Computed values

We ran r2SCAN on SrTlBi2 (P4/mmm) and found that its density is 9.15 g/cm3, its decomposition energy (negative if stable) is 23 meV atom⁻¹, its energy of cohesion is 2.63 eV per atom and its total DOS at the Fermi energy is 0.34 per eV per atom. When Ag2MnCl6 (P-31m) is calculated with r2SCAN+U, the density is 4.02 g/cm3 and the total DOS at the Fermi energy is 0.376 per eV per atom.